First-principles data

Formula & Space group & Case & Method & Remark & Migration barrier within the (001) plane [eV] & Upper limit on the migration energy for diffusion in all three dimensions [eV] & Highest transition-state energy among the impurity hops, referenced to the ground-state impurity–vacancy complex [eV] \\
\hline
Ta$_2$C & P$\bar{3}$m1 & vacancy-mediated migration of osmium, substitutional on the Ta site, paired with V_Ta & PBEsol on r2SCAN geometries & not checked against measurements; activation energies built on it missed their lab check & 3.22 & 3.80 & 3.15 \\